Simulation summary

An F atom (bonded to Si, and to Hf of the surface) of intact adsorbed SiMe3F on a-HfO2 (6.7 OH/nm²) (adsorbed at a surface density of 0.84 × 10¹⁴ per cm²) was studied in r2SCAN ΔSCF on r2SCAN+rVV10 geometries (remark: its lab check passed, but had no case like this; one small patch, and a learned potential made the glass), where its binding energy Eb of the fluorine 1s level with respect to the vacuum level of the surface without adsorbates (calibrated to one measured line) equals 691.60 eV.
A surface F atom (bonded to Hf of the adsorbate; 0.7 Å above the adsorbate-free surface's top heavy atom) beside reacted HfCp(NMe2)3 (split into C9H17FHfN2 (with F from the slab, with no bond to the surface) and C2H6N (on Si)) on Si(100)-(2×1) with two F atoms per dimer, one at each end (adsorbed at a surface density of 0.85 × 10¹⁴ per cm²) was studied in PBEsol ΔSCF on r2SCAN+rVV10 geometries (remark: its lab check passed, but had no case like this; other products may be lower), where its binding energy Eb of the fluorine 1s level with respect to the vacuum level of the surface without adsorbates (calibrated to one measured line) equals 689.85 eV.